First-principles data

Calculations on HfNbSe3Te (space group P3m1) with rVV10 yield an electronic density of states near the Fermi level (within about 0.2 eV) of 0.549 states/eV per atom.